First-principles data

crystal; theory; energy difference ΔE with respect to the starting configuration [eV]
Si: silicon with 2 P added and 3 Si removed, in charge state +1, structure db95b4; PBEsol; -0.81